Simulation summary

* Rh (space group Fm-3m), free-standing 1.14 nm thick (100) film, 6 atomic layers, with 6.9 O atoms/nm² adsorbed in an ordered layer on the top face: DFT-r2SCAN relaxed interlayer distance between layers 1 and 2 from the top 1.912 Å, relaxed interlayer distance between layers 2 and 3 from the top 1.888 Å, relaxed interlayer distance between layers 3 and 4 from the top 1.917 Å
* Ag (space group Fm-3m), free-standing 1.9 nm thick (111) film, 8 atomic layers: DFT-r2SCAN relaxed interlayer distance between layers 1 and 2 from the top 2.349 Å, relaxed interlayer distance between layers 2 and 3 from the top 2.352 Å, relaxed interlayer distance between layers 3 and 4 from the top 2.354 Å
* MoP (space group #187), unsupported 0.8-nm-thick nanosheet with (0001) faces, made, 5 atomic layers, Mo-terminated on both sides, ordered Cl adlayer of 5.5 atoms/nm² on the top surface: DFT-r2SCAN relaxed interlayer distance between layers 1 and 2 from the top 1.453 Å, relaxed interlayer distance between layers 2 and 3 from the top 1.639 Å, relaxed interlayer distance between layers 3 and 4 from the top 1.667 Å
* RhSi (space group P213), free-standing 0.81 nm thick (111) film, 12 atomic layers, unlike faces with the top one Rh-terminated and cut 0.81 Å above the next Si layer: DFT-r2SCAN relaxed interlayer distance between layers 1 and 2 from the top 0.633 Å, relaxed interlayer distance between layers 2 and 3 from the top 0.810 Å, relaxed interlayer distance between layers 3 and 4 from the top 0.892 Å
* TaAs (space group I41md), free-standing 0.45 nm thick (112) film, 4 atomic layers, unlike faces with the top one Ta-terminated: DFT-r2SCAN relaxed interlayer distance between layers 1 and 2 from the top (negative because their order is reversed) -0.474 Å, relaxed interlayer distance between layers 2 and 3 from the top 1.951 Å, relaxed interlayer distance between layers 3 and 4 from the top 1.053 Å
* Co (space group #194), unsupported 0.4-nm-thick nanosheet with (0001) faces, made, 2-layer slab: DFT-PBEsol relaxed interlayer distance between layers 1 and 2 from the top 1.887 Å
* NiAl (space group #221), unsupported 1.21-nm-thick nanosheet with (110) faces, made, 6-layer slab: DFT-r2SCAN relaxed interlayer distance between layers 1 and 2 from the top 2.014 Å, relaxed interlayer distance between layers 2 and 3 from the top 2.016 Å, relaxed interlayer distance between layers 3 and 4 from the top 2.032 Å